- initially clean Ru(10-10) after adsorption of 1.1 S atoms per nm², lateral cell area of 0.92 nm²: r2SCAN+rVV10 (remark: from a provisional projection; r2SCAN+rVV10's magnetism here may be an artefact) initial-state average ICOHP of the back bonds to Ru left unbroken, for surface Ru that gains 1 added S neighbors -1.60 eV, post-modification mean ICOHP of surviving Ru-Ru back bonds at surface Ru bonded to 1 added S -1.48 eV